{"formula": "Al6InSb3As4", "sg": "C2/m, No. 12", "xc": "vdW-DF-cx", "computed band gap [eV]": 0.00}
{"formula": "AuTi2C", "sg": "R-3m, No. 166", "xc": "DFT (r2SCAN)", "computed band gap [eV]": 0.00}
{"formula": "indium sesquioxide", "sg": "P63/mmc, No. 194", "xc": "LC-ωPBE+SOC", "computed band gap [eV]": 7.61, "expt.": "In2O3 (Ia-3): band gap = 2.7 eV (300 K, indirect)"}
{"formula": "AuAgS2", "sg": "C2/m, No. 12", "case": "+2% uniaxial strain along [100]", "xc": "DFT (LDA)", "computed band gap [eV]": 0.00}
{"formula": "ordered Sc0.5Al0.5N", "sg": "Pmc21, No. 26", "case": "+1.5% uniaxial strain along [010]", "xc": "hybrid DFT (HSE06)", "computed band gap [eV]": 2.66}
{"formula": "Au8TiZrSc2", "sg": "I4/mmm, No. 139", "xc": "hybrid DFT (HSE06)", "computed band gap [eV]": 0.00}
{"formula": "Sn2Pb3Se5", "sg": "Immm, No. 71", "xc": "hybrid DFT (HSE06)", "computed band gap [eV]": 0.28}
{"formula": "AuCu3V2Nb4", "sg": "Amm2, No. 38", "xc": "DFT (r2SCAN)", "computed band gap [eV]": 0.00}
{"formula": "ordered Cd0.5Hg0.5S", "sg": "P3m1, No. 156", "case": "+2.4% biaxial strain in the (0001) plane, other dimensions held", "xc": "HSE06@PBE", "computed band gap [eV]": 1.06}
{"formula": "MoTiW2Se8", "sg": "P3m1, No. 156", "xc": "MS2", "remark": "doubtful: so small a gap may close between the k-points", "computed band gap [eV]": 0.03}
{"formula": "ZnHgCd2S4", "sg": "Pmm2, No. 25", "xc": "DD-r2SCANH", "computed band gap [eV]": 2.10}
{"formula": "HgZn3Se2Te2", "sg": "R3m", "case": "+2% uniaxial strain along [1-100]", "xc": "CAM-B3LYP+SOC", "computed band gap [eV]": 2.43}
{"formula": "CoTiGe", "sg": "P-62m, No. 189", "xc": "DFT (r2SCAN)", "computed band gap [eV]": 0.00}
{"formula": "InCd3La6", "sg": "Pmm2, No. 25", "xc": "HISS", "computed band gap [eV]": 0.00}
{"formula": "CuPt7Ge2", "sg": "Cm", "xc": "hybrid DFT (HSE06)", "computed band gap [eV]": 0.00}
{"formula": "CdB2GeO6", "sg": "R-3, No. 148", "xc": "DFT (LDA)", "computed band gap [eV]": 3.71}